DFT results

## Cd1 Cu2 Ge1 S2 Se2 [Fmm2, #42], interstitial H (H_i), in the growth that favours it most
r2SCAN with HSE06 band edges results
formation energy with the Fermi level at midgap: 1.47 eV

## As1 Ga1, F on the As site (F_As), in the growth that favours it most
r2SCAN with HSE06 band edges results
formation energy with the Fermi level at midgap: 2.17 eV

## CuPt-ordered GaAlAs2 [R3m], As on Al's site, in the growth that favours it most
r2SCAN with HSE06 band edges results
formation energy with the Fermi level at midgap: 1.61 eV

## Bi2 S1 Se2 [Pnma, #62], Pb on the Bi site (Pb_Bi), site 4c at 0.01 0.25 0.17, in the growth that favours it most
r2SCAN+rVV10 with HSE06 band edges results
formation energy with the Fermi level at midgap: 0.18 eV